* phosphorus adatom on silver (100): transition-state theory on PBEsol with r2SCAN+rVV10's prefactor (remark: the same calculation in r2SCAN+rVV10 missed its lab check on barriers) rate per path of hopping in the easiest direction (25 °C) 1.8e-06 s⁻¹, rate per path of hopping in the easiest direction (100 °C) 0.0091 s⁻¹, rate per path of hopping in the easiest direction (250 °C) 150 s⁻¹, rate per path of hopping in the easiest direction (400 °C) 33000 s⁻¹
* m-hafnium(IV) oxide, Sc–N defect pair (ScHf–NO), charge -1, spin 1/2, on the O site with 4 Hf at a mean 2.20 Å, about C1 symmetry, nucleus: Hf with 6 O at 2.08 to 2.24 Å and 1 N at 2.19 Å, 2.19 Å from the atom with the most spin: r2SCAN on HSE06 geometries (remark: this charge is never the stable one; the isotropic part lacks core polarization) isotropic ¹⁷⁷Hf hyperfine coupling a -21.0 MHz, axial ¹⁷⁷Hf hyperfine coupling b (A∥ = a + 2b) -0.97 MHz